r²SCAN predicts that interstitial B at the coincidence interface of Pnma NiSi(010) with Ta-terminated WC-type TaN(0001) (most stable interstitial site, solute density one per 1.42 nm², cells matched 5:19 at the surfaces, in-plane twist 7.4°, TaN strains 3.5% and -3%) (remark: not checked against measurements; an idealized interface, with no sites tried inside the TaN) has a solute segregation energy from a bulk interstitial position in NiSi (negative for binding) of -2.16 eV.